Calculations on Cd₂LaCsTe₂S₂ (R3̄m) with r2SCAN+rVV10 yield a calculated smallest direct band-gap energy E_g,dir of 2.03 eV.
With HSE, we obtain for TiZr₃O₈ (I4̄2m) a formation energy from the elements of -3.47 eV/atom.
With r²SCAN, we obtain for the GaCu₂BS₄(121) surface (I4̄) (remark: may be polar) a surface energy σ of 0.73 J m-2.
With r²SCAN, we obtain for SnAuNi₄Y₅Sb₄ (I4̄) a formation energy from the elements of -0.94 eV/atom.
Calculations on MnHg2Ga4Sn2 (P2/m) with r²SCAN yield a mean atomic volume of 21.3 Å³ per atom.
With r²SCAN, we obtain for Mn3CoB4 (Pm) a formation energy from the elements of -0.39 eV/atom.
Calculations on Zn₂BaO₃ (Immm) with r²SCAN yield a lattice thermal conductivity along the a axis at 300 K from the Boltzmann transport equation with r2SCAN of 4.32 W/m·K, a lattice thermal conductivity along the b axis at 300 K (BTE, r2SCAN) of 4.01 W/m·K, a r2SCAN BTE lattice thermal conductivity along c at 300 K of 3.94 W/m·K, a thermal-conductivity-weighted median phonon mean free path at 300 K from r2SCAN BTE calculations of 19.4 nm, an isotopically pure average lattice thermal conductivity at 300 K (r2SCAN, BTE) of 4.11 W/m·K and a Γ_4ph/Γ_total of heat-carrying phonons at 300 K (r2SCAN, BTE) of 7.7 %.
Calculations on zinc-blende AlAs (F4̄3m) with HSE yield a calculated smallest direct band-gap energy E_g,dir of 2.93 eV. In experiments on it, the smallest direct gap is 3.14 eV (zincblende, 300 K, transmission).
Calculations on the (100) surface of BiNb3O9 (Pc) with r²SCAN yield a surface energy σ of 0.86 J m-2.
Calculations on Th₃YC₂As₂ (R3̄m) with GGA-PBEsol yield a calculated electronic band gap of 0.00 eV.
With r²SCAN, we obtain for NbGe2 (P6222) a mean atomic volume of 16.2 Å³ per atom.
Calculations on Zr₂O₃S (Pcca) (temperature: 300) with Boltzmann equation in r2SCAN yield a Tr(κ_L)/3 (r2SCAN, T = 300 K) of 3.9 W/m·K, a mean phonon Γ/ω (r2SCAN, 300 K) of 3.5 % and a r2SCAN BTE coherent share of κ_lat at 300 K of 24.14 %.